Computed values

orthorhombic AlCu in Amm2, #38 by r2SCAN meta-GGA → DOS within ~0.2 eV of EF 0.260 states/eV per atom
orthorhombic Ag3Ca2 in Immm, #71 by BEEF-vdW → DOS within ~0.2 eV of EF 0.474 states/eV per atom
Hf3ZrPd2 in P4mm by r2SCAN meta-GGA → DOS within ~0.2 eV of EF 0.634 states/eV per atom, directionally averaged bare plasma frequency 4.431 eV, in-plane Drude plasma frequency 4.676 eV, c-axis Drude plasma frequency 3.896 eV, orientation-averaged ρλ product 13.02 10⁻¹⁶ Ω m², bulk resistivity × MFP, basal plane 12.06 10⁻¹⁶ Ω m²
Ag in Fm-3m, +2% uniaxial strain along [110], other dimensions held by HSE06 hybrid DFT → DOS within ~0.2 eV of EF 0.237 states/eV per atom, Fermi velocity averaged over the Fermi surface 16.11 10⁵ m/s
trigonal CrGa2O4 in P-3m1, #164 by vdW-DF2 → DOS within ~0.2 eV of EF 0.335 states/eV per atom, electron spin polarization in an energy window around EF 75.17 %, largest single-site spin moment (m_max) 3.195 Bohr magnetons
In2SnBi2 in C2/m by DFT-LDA (remark: doubtful) → DOS within ~0.2 eV of EF 0.361 states/eV per atom
monoclinic CVZr in C2/m, #12 by vdW-DF3-opt1 → DOS within ~0.2 eV of EF 0.729 states/eV per atom
Y2Ir2Cu in Immm by AM05 → DOS within ~0.2 eV of EF 0.606 states/eV per atom
rhombohedral S2Ta in R-3m, #166 by HSE06 hybrid DFT → DOS within ~0.2 eV of EF 0.424 states/eV per atom, Fermi velocity averaged over the Fermi surface 6.265 10⁵ m/s
cubic CHf3N3Zr in Pm-3m, #221 by vdW-DF-cx → DOS within ~0.2 eV of EF 0.280 states/eV per atom
tetragonal Al3CuTi2W2 in P4mm, #99 by r2SCAN meta-GGA → DOS within ~0.2 eV of EF 0.827 states/eV per atom
orthorhombic Mo2Rh in Cmme, #67 by rev-vdW-DF2 → DOS within ~0.2 eV of EF 0.800 states/eV per atom
tetragonal As2Co2Zr in I4/mmm, #139 by r2SCAN meta-GGA → DOS within ~0.2 eV of EF 0.369 states/eV per atom, electron spin polarization in an energy window around EF -13.45 %, largest single-site spin moment (m_max) 0.776 Bohr magnetons
trigonal C4MoSi2W in P3m1, #156, -1% axial strain in the [0001] direction by HISS → DOS within ~0.2 eV of EF 0.233 states/eV per atom, E_strained − E_unstrained 1.813 meV per atom, uniaxial tensile stress (negative in compression) -5.061 GPa
tetragonal Ga4LaSr in I-4m2, #119, at the lattice parameters of SrLaSi4 by DFT-LDA → DOS within ~0.2 eV of EF 0.788 states/eV per atom
orthorhombic NbPd2W in Pmmm, #47 by r2SCAN meta-GGA → DOS within ~0.2 eV of EF 0.644 states/eV per atom, directionally averaged bare plasma frequency 5.857 eV, orientation-averaged ρλ product 9.323 10⁻¹⁶ Ω m²
Rh2PdAl in I4/mmm by optB88-vdW → DOS within ~0.2 eV of EF 1.235 states/eV per atom, Fermi velocity averaged over the Fermi surface 2.350 10⁵ m/s
TaNbFe in Imma by PBEsol+SOC → DOS within ~0.2 eV of EF 1.116 states/eV per atom
TaNbGe in Fmmm, +2% uniaxial strain along [001] by r2SCAN+D3(BJ)+SOC → DOS within ~0.2 eV of EF 0.590 states/eV per atom, E_strained − E_unstrained 5.664 meV per atom, uniaxial tensile stress (negative in compression) 5.297 GPa
trigonal SSc2 in P-3m1, #164 by DFT-LDA → DOS within ~0.2 eV of EF 1.053 states/eV per atom, Fermi velocity averaged over the Fermi surface 2.044 10⁵ m/s
Ge7Sn in Cm by HSE06 hybrid DFT → DOS within ~0.2 eV of EF 0.005 states/eV per atom
hexagonal Co2Ir3Ti3 in P-62m, #189 by r2SCAN+rVV10 (remark: doubtful) → DOS within ~0.2 eV of EF 0.825 states/eV per atom
tetragonal Au2BaGaGe in I-4m2, #119 by DFT (PBEsol) → DOS within ~0.2 eV of EF 0.454 states/eV per atom, Hill shear modulus 25.81 GPa, isotropic Young's modulus in the Voigt–Reuss–Hill (VRH) scheme 69.42 GPa, elastic stiffness constant C11 121.2 GPa, elastic stiffness constant C12 41.10 GPa, elastic stiffness constant C13 61.94 GPa
tetragonal IrRuSc2 in P4/mmm, #123 by LDA (VWN) → DOS within ~0.2 eV of EF 0.442 states/eV per atom, Fermi velocity averaged over the Fermi surface 6.156 10⁵ m/s